## WVN2 (Pmm2)
PET-OMAD-S (machine-learned potential) results
shear modulus (Hill average): 183.1 GPa
Young's modulus (Hill average): 465.1 GPa
Poisson's ratio (Hill average): 0.270
longitudinal speed of sound in a polycrystal: 7.031 km/s
transverse speed of sound in a polycrystal: 3.946 km/s
elastic Debye temperature: 622.2 K